First-principles data

formula  system  method  remark  maximum protrusion of film oxygen beyond the film's outermost cations [Å]
a shorted capacitor of polar (Pca21) HfO2 (111) between Ru(0001) electrodes  6 cation planes thick, hcp Ru strained to fit the film, abrupt single-domain model, polarization counted from cubic fluorite, with 1/2 O removed and 1/2 N added for each outermost cation at its top interface, polarized away from the top interface, at the interface that the polarization points away from  r2SCAN+rVV10  not checked against measurements  0.72